PBE+U run on Cs2MnFeF8 in P21/c finished: unit-cell edge length a = 6.564 Å, lattice parameter b = 7.976 Å, cell parameter along the c axis = 8.025 Å, ∠(a, c) of the conventional cell = 90.10 °
MACE-MPA-0 (machine-learned potential) run on Ru₂Au₂CdGe in P-6m2 (remark: without LO-TO splitting) finished: highest phonon wavenumber at q = 0 (without LO–TO splitting) = 221 cm-1
r2SCAN meta-GGA run on In₂NiF₄ in I4/mmm (remark: not the ground state) finished: magnetization M = 0.29 μB per atom
DFT (PBEsol) run on NbSi2C2Sn in Imm2, at 3 GPa finished: volume per atom = 14.3 Å³ per atom
rigid-ion Morse (force field) run on GeSi3O8 in C2/m, +1% biaxial strain in the (100) plane finished: energy relative to the unstrained structure = 3.132 meV atom⁻¹, mean in-plane stress σ_∥ (positive = tensile) = 5.784 GPa
DFT (PBE) run on LiAg₂Sb in Fm-3m finished: lowest optical phonon frequency at Γ (imaginary shown as negative) = 76.20 cm-1
DFT (PBEsol) run on NiCd in P-6m2 finished: computed E_g = 0.00 eV
SevenNet-l3i5+D3(BJ) (machine-learned potential) run on Mg₄Al₆O₁₂S in I-43m finished: shear modulus (VRH average) = 39.94 GPa, polycrystalline Young's modulus (Hill) = 105.5 GPa, elastic stiffness c11 = 136.0 GPa, elastic stiffness c12 = 78.70 GPa, elastic stiffness c44 = 49.89 GPa, Poisson's ratio (Voigt–Reuss–Hill average) = 0.320
SCAN run on PdS2 in P-3m1 (remark: doubtful: it includes the strain energy of another functional's geometry) finished: formation energy per atom = -0.26 eV per atom; vs observed: PdS2 (Pbca): formation enthalpy = -19.4 kcal/mol (298 K)
r2SCAN meta-GGA run on zincblende carborundum finished: energy per atom referenced to the P63mc structure = -0.11 meV atom⁻¹
r2SCAN meta-GGA run on hexagonal Ni₂In in P6₃/mmc (remark: doubtful) finished: density of states within about 0.2 eV of the Fermi energy = 0.579 states/eV per atom
DFT (PBE) run on WTa₃N₄ in P2/m finished: volume per atom = 10.7 Å³ per atom
DFT (PBE) run on Li₂In in Cmcm finished: volume per atom = 18.8 Å³ per atom
r2SCAN meta-GGA run on Ag₄FeF₇ in F-43m finished: computed band gap on the k-point mesh, which may exceed the true gap (0 if below 0.1 eV) = 1.34 eV
MACE-MPA-0 (machine-learned potential) run on VSi₄C₅ in Imm2 finished: bulk elastic modulus = 194 GPa
PBE+D4 run on Cd₃MgTe₄ in Cmmm finished: density of states within about 0.2 eV of the Fermi energy = 0.338 states/eV per atom